Within r²SCAN+rVV10, a free-standing (110) film of 8 cation layers cut from polar orthorhombic (Pca21) ZrO2 (polar axis c, with 1 × (O replaced by 2 F) on each face per 37 Å² cell) (remark: not checked against measurements; the k-mesh can miss a band edge) is found to have an average bulk-based EA of the two surfaces of 3.83 eV.

a free-standing (100) film of 8 cation layers cut from monoclinic (P21/c) HfO2 (bare) was studied in HSE06 on r²SCAN+rVV10 geometries (remark: not checked against measurements; the k-mesh can miss a band edge), where its average bulk-based EA of the two surfaces equals 3.01 eV.

Within r²SCAN+rVV10, an antipolar o-Hf0.5Zr0.5O2 (001) film (Pbca, freestanding, 6 cation layers thick) (layered order with alternate Hf and Zr planes, 10.0 × 5.2 × 5.1 Å reference cell for indices, -3% biaxial lattice strain, no surface passivation) (remark: not checked against measurements; the k-mesh can miss a band edge) is found to have an average bulk-based EA of the two surfaces of 2.67 eV.

Within r²SCAN+rVV10, a free-standing (0001) film of 6 cation layers cut from wurtzite (P63mc) GaN (2×2 cell, with 3 × (OH⁻ added on the positive face and H⁺ added on the negative face) per 35 Å² cell) (remark: not checked against measurements; sensitive to the arrangement of H; the k-mesh can miss a band edge) is found to have an E_ea relative to the bulk conduction-band edge (positively polarised face) of 4.70 eV and a bulk-referenced electron affinity (negative polarization face) of 1.99 eV.